Computed values

| Crystal | Symmetry | Functional | Lattice constant a [Å] | Unit cell dimension c [Å] | measured |
|---|---|---|---|---|---|
| chalcopyrite AgInSe2 | I-42d | BEEF-vdW | 6.282 | 12.108 | a = 6.102, c = 11.69 Å (chalcopyrite, 298 K) |